* SrAu2Al2 [I4/mmm]: rev-vdW-DF2 near-Fermi-level density of states (DOS, window half-width ≈ 0.2 eV) 0.499 states/eV per atom
* ScTiNbAu [P4mm]: rSCAN near-Fermi-level density of states (DOS, window half-width ≈ 0.2 eV) 1.122 states/eV per atom
* Mo₂Ru₃Ni [P6̄m2]: DFT-LDA near-Fermi-level density of states (DOS, window half-width ≈ 0.2 eV) 1.142 states/eV per atom, highest spin magnetic moment among all atomic sites 0.000 Bohr magnetons
* BaMgCu₂P₂ [P3̄m1]: r²SCAN+SOC near-Fermi-level density of states (DOS, window half-width ≈ 0.2 eV) 0.081 states/eV per atom
* Ti2IrN [R-3m]: HISS near-Fermi-level density of states (DOS, window half-width ≈ 0.2 eV) 0.489 states/eV per atom, mean magnitude of the group velocity on the Fermi surface 5.253 10⁵ m/s
* ZrIn₂Ga [I4/mmm]: DFT (PBEsol) near-Fermi-level density of states (DOS, window half-width ≈ 0.2 eV) 0.299 states/eV per atom, mean magnitude of the group velocity on the Fermi surface 7.256 10⁵ m/s
* XA-type Fe₂CoSi, +1.5% biaxial strain parallel to (001), zero out-of-plane strain: HISS (remark: doubtful: the run may have ended in a false, metastable or unconverged electronic or spin state) near-Fermi-level density of states (DOS, window half-width ≈ 0.2 eV) 0.494 states/eV per atom, spin polarisation of the electronic states near the Fermi level -55.41 %, highest spin magnetic moment among all atomic sites 3.159 Bohr magnetons, strain-induced change in total energy 4.935 meV/atom, mean in-plane normal stress in the tension-positive convention 3.148 GPa
* NbMoSi2 [P3m1], on the lattice of NbMoAs2: DFT (PBEsol) near-Fermi-level density of states (DOS, window half-width ≈ 0.2 eV) 0.669 states/eV per atom
* DyCoSi₃ [I4mm], with the lattice vectors of DyIrSi₃: LDA+U near-Fermi-level density of states (DOS, window half-width ≈ 0.2 eV) 0.368 states/eV per atom, spin polarisation of the electronic states near the Fermi level -12.20 %, highest spin magnetic moment among all atomic sites 4.911 Bohr magnetons
* Sr₂YScPt₄Zn₂ [C222]: r²SCAN+rVV10 near-Fermi-level density of states (DOS, window half-width ≈ 0.2 eV) 0.469 states/eV per atom
* LaCo5Al2 [I4/mmm]: optB88-vdW near-Fermi-level density of states (DOS, window half-width ≈ 0.2 eV) 1.045 states/eV per atom, spin polarisation of the electronic states near the Fermi level -44.87 %, highest spin magnetic moment among all atomic sites 1.181 Bohr magnetons
* AgHg₂Cu₃ [P3̄m1]: r²SCAN+SOC near-Fermi-level density of states (DOS, window half-width ≈ 0.2 eV) 0.280 states/eV per atom
* Co₂Al₂Ge [P3̄m1]: DFT (r2SCAN) near-Fermi-level density of states (DOS, window half-width ≈ 0.2 eV) 0.606 states/eV per atom, unscreened plasma energy averaged over polarisation directions 4.842 eV, unscreened plasma energy in the basal plane 5.281 eV, Drude plasma energy ħω_p along the c axis 3.814 eV, mean ρ_0 × λ over crystal directions 10.18 10⁻¹⁶ Ω m², basal-plane ρλ 8.529 10⁻¹⁶ Ω m²
* TiRuCN [Pmm2]: r²SCAN+SOC near-Fermi-level density of states (DOS, window half-width ≈ 0.2 eV) 0.578 states/eV per atom, mean magnitude of the group velocity on the Fermi surface 2.115 10⁵ m/s
* Ni₂Ga₂Al [P3̄m1], +1% (0001) biaxial strain: optB86b-vdW near-Fermi-level density of states (DOS, window half-width ≈ 0.2 eV) 0.282 states/eV per atom, mean in-plane normal stress in the tension-positive convention 2.825 GPa
* Mg₄CuGa [I422], +1.5% (100) biaxial strain: DFT-LDA near-Fermi-level density of states (DOS, window half-width ≈ 0.2 eV) 0.348 states/eV per atom, mean in-plane normal stress in the tension-positive convention 0.891 GPa